| Crystal | Case | Method | Remark | Harmonic band position averaged over modes with intensities as weights [cm^-1] |
|---|---|---|---|---|
| α-cristobalite SiO2(101) with 4.9 single silanols per nm² | band of the torsion of CH3 bonded to N (mixed with the skeletal bend at Hf bonded to three N and O; rock of CH3 bonded to N; 2 modes per cell) at the reacting site after the step Zn-O-H* + Hf(NMe2)4 → Zn-O-Hf(NMe2)3* + HNMe2 (earlier: ZnMe2 binds at O-H and loses Me as CH4, then H2O replaces the grafted group's Me with OH, releasing CH4), 1.6 nm² cell | rev-vdW-DF2 | such values missed their lab check in r2SCAN+rVV10; the product may have lower forms | 303 |